DFT results

Crystal & System & Functional & Remark & Mixing energy relative to isostructural Sb2Te3 and Bi2Te3 sheets [meV/atom] \\
\hline
Bi3SbTe6 & sheet & DFT-PBE & - & 2.983 \\
BiSbTe3 & sheet & AM05 & doubtful: it includes the strain energy of another functional's geometry & 2.423 \\